Calculated properties

According to HSE06, the (010) surface of orthorhombic Sb4Se3S3 (#26) (terminated by S over Sb, S, Se and Sb, from the bulk band edges) has an ionization energy of 6.37 eV.
According to r2SCAN, the (100) surface of orthorhombic Ba2Si5N8 (#31) (terminated by a half layer of Si2N4 over Ba2Si3N4, from the bulk band edges) has an ionization energy of 5.21 eV.
According to HSE06, the (110) surface of cubic SiO2 (#217) (terminated by a half layer of O over 2 Si, from the bulk band edges) has an ionization energy of 11.69 eV. Experiment gives SiO2 (amorphous) an ionisation energy of 9.4 eV.
According to HSE06, the (012) surface of C7H6NNaO3S2 (P212121) (ending in O (out of NaHOS) over H, H, H, NaHS (out of NaHOS) and HO, from the bulk band edges) has an ionization energy of 6.57 eV.
According to HSE06, the (100) surface of tetragonal BaAg4Te3 (#123) (terminated by a half layer of Ag2Te2 over BaAg2Te, from the bulk band edges) has an ionization energy of 5.29 eV.
According to HSE06, the (130) surface of orthorhombic K2MnS2 (#72) (terminated by K over a half layer of S and KS, from the bulk band edges) has an ionization energy of 3.52 eV.
At the HSE06 level, the (01-11) surface of trigonal Al4Cr2O9 (#165) (terminated by a half layer of O over Al, a half layer of O and O, from the bulk band edges) shows an ionization energy of 7.21 eV.
According to HSE06, the (02-21) surface of rhombohedral Co3Sb4O6F6 (#146) (terminated by a half layer of O2F2 over Sb, from the bulk band edges) has an ionization energy of 6.71 eV.